Computed values

We ran DFT-LDA on the (010) facet of WMoGeSi3 [Amm2] (6.9 Å film) (remark: doubtful: it includes the strain energy of another functional's geometry) and found that its surface energy γ is 2.5 J m⁻².